Computed values

- LaIr<sub>4</sub>B<sub>4</sub> (P4<sub>2</sub>/n, no. 86): r2SCAN Im ε<sub>inter</sub> at ħω = 0.5 eV 43, Im ε<sub>inter</sub> at ħω = 0.75 eV 27, Im ε<sub>inter</sub> at ħω = 1 eV 20, Im ε<sub>inter</sub> at ħω = 1.25 eV 20, Im ε<sub>inter</sub> at ħω = 1.5 eV 15, Im ε<sub>inter</sub> at ħω = 2 eV 19
- Y<sub>2</sub>MgRh<sub>4</sub>Ge<sub>3</sub> (P-4m2, no. 115): r2SCAN unscreened Drude plasma energy 4.00 eV, minimum unscreened plasma energy over polarizations 3.72 eV, energy of the lowest-lying plasmon 16.65 eV, α<sub>s</sub> (opaque sample) 42 %, visible light transmission (VLT) through a 10 nm film 26 %, width of the hyperbolic region 0.00 eV
- EuAgTiO<sub>4</sub> (Pbcm, no. 57): r2SCAN volume-specific absorption cross-section σ<sub>abs</sub>/V of a small sphere in H₂O (400–700 nm) 2.4 μm²/μm³, volume-specific absorption cross-section σ<sub>abs</sub>/V of a small sphere in H₂O (700–1350 nm) 1.7 μm²/μm³
- Ag<sub>2</sub>Au<sub>5</sub>Al<sub>3</sub> (C2/c, no. 15): r2SCAN computed bandgap 0.00 eV
- trigonal HoH<sub>3</sub>: r2SCAN D(E<sub>F</sub>) 0.006 per eV per atom
- LaPu<sub>2</sub>O<sub>6</sub> (Cm, no. 8): r²SCAN+U net magnetization 0.78 μ_B/atom
- Sc<sub>6</sub>Pt<sub>5</sub>Ga (P2/m, no. 10): r2SCAN n(Sc 3d) per atom summed over filled states 1.8, mean energy of the filled scandium 3d states measured from the Fermi level -2.81 eV, n(Pt 5d) per atom summed over filled states 9.0, mean energy of the filled platinum 5d states measured from the Fermi level -3.77 eV, n(Ga 4s) per atom summed over filled states 1.3, mean energy of the filled gallium 4s states measured from the Fermi level -6.72 eV
- Au<sub>3</sub>Sn<sub>2</sub>Sb (C2/c, no. 15): HSE06 computed bandgap 0.00 eV
- La<sub>4</sub>SiTeSe<sub>2</sub> (P2/m, no. 10): r²SCAN+rVV10 elastic tensor component C<sub>44</sub> 54.6 GPa, elastic tensor component C<sub>55</sub> 53.3 GPa, elastic tensor component C<sub>66</sub> 39.0 GPa, elastic tensor component C<sub>15</sub> -22.7 GPa, elastic tensor component C<sub>25</sub> 22.5 GPa, elastic tensor component C<sub>35</sub> 1.4 GPa
- FePt4CuGa2 (P4/mmm): r2SCAN unscreened Drude plasma energy 6.39 eV, minimum unscreened plasma energy over polarizations 4.87 eV, energy of the lowest-lying plasmon 18.96 eV, plasmonic quality factor −ε<sub>1</sub>/ε<sub>2</sub> at 633 nm 0.15, α<sub>s</sub> (opaque sample) 39 %, visible light transmission (VLT) through a 10 nm film 27 %
- Ag<sub>2</sub>WO<sub>4</sub> (Pnnm, no. 58): r2SCAN density 8.12 g/cm^3; vs experiment: Ag2WO4 (high-temperature, Pnn2): density = 7.88 g/cm³
- MnCu<sub>4</sub>Zn<sub>3</sub> (R-3m, no. 166): r2SCAN unscreened plasma frequency 6.51 eV, RMS Fermi velocity 7.84 ×10⁵ m/s, product of resistivity and mean free path 9.73 ×10⁻¹⁶ Ω m², lowest free-carrier plasma energy 5.66 eV, ω<sub>p</sub>,max 6.89 eV, resistivity scaling figure of merit ρλ for the best axis 8.85 ×10⁻¹⁶ Ω m²
- Sr<sub>2</sub>Ag<sub>6</sub>Zn (P-3m1, no. 164): r2SCAN elastic tensor component C<sub>11</sub> 76.8 GPa, elastic tensor component C<sub>12</sub> 45.4 GPa, elastic tensor component C<sub>13</sub> 52.9 GPa, elastic tensor component C<sub>33</sub> 76.4 GPa, elastic tensor component C<sub>44</sub> 20.6 GPa, elastic tensor component C<sub>14</sub> 11.3 GPa
- CsNiHfS<sub>3</sub> (Cmcm, no. 63): r2SCAN magnetization 0.083 T, spin polarization at E<sub>F</sub> -100 %
- La<sub>2</sub>PdAgZn<sub>4</sub> (Amm2, no. 38): r2SCAN n(Ag 4d) per atom summed over filled states 9.7, mean energy of the filled silver 4d states measured from the Fermi level -5.49 eV, n(Zn 3d) per atom summed over filled states 10, mean energy of the filled zinc 3d states measured from the Fermi level -7.36 eV
- SrPtIrO<sub>6</sub> (P312, no. 149): r²SCAN shifted to the HSE06 gap index of refraction at 589 nm for light polarized perpendicular to the c-axis 4.32, c-axis refractive index at 589 nm 2.14
- Sr<sub>3</sub>Au<sub>2</sub>Sn<sub>3</sub> (Cmcm, no. 63): r2SCAN n(Au 5d) per atom summed over filled states 9.7, mean energy of the filled gold 5d states measured from the Fermi level -4.58 eV, n(Sn 5s) per atom summed over filled states 1.7, mean energy of the filled tin 5s states measured from the Fermi level -7.12 eV, n(Sn 5p) per atom summed over filled states 3.5, mean energy of the filled tin 5p states measured from the Fermi level -1.97 eV
- CuZr<sub>4</sub>S<sub>8</sub> (F-43m, no. 216): r2SCAN Cu-3d N(E<sub>F</sub>) per eV per Cu atom 0.047, Zr-4d N(E<sub>F</sub>) per eV per Zr atom 0.69, S-3p N(E<sub>F</sub>) per eV per S atom 0.072
- Rb3NaBe2H8 (P-3m1): r2SCAN r2SCAN band gap without spin-orbit coupling 4.87 eV
- SrCo(PO4)2 (R-3): r²SCAN+U convex hull distance ΔE<sub>hull</sub> 117 meV/atom, density 4.14 g/cm^3
- EuLuPd<sub>2</sub> (P4/mmm, no. 123): r2SCAN average Bader charge of Eu 1.19 e, average Bader charge of Lu 1.61 e, average Bader charge of Pd -1.40 e
- ZrSe<sub>2</sub>S (P2<sub>1</sub>/m, no. 11): r²SCAN+rVV10 mean Zr Bader volume 12.8 Å³, mean Se Bader volume 27.2 Å³, mean S Bader volume 26.6 Å³
- Na<sub>2</sub>Pb<sub>2</sub>OsO<sub>6</sub> (C2/m, no. 12): r2SCAN minimum Os–O interatomic distance 1.92 Å, minimum Na–O interatomic distance 2.33 Å, minimum Pb–O interatomic distance 2.38 Å
- AgHg<sub>3</sub>Cl<sub>8</sub> (P-1, no. 2): HSE06 computed bandgap 1.64 eV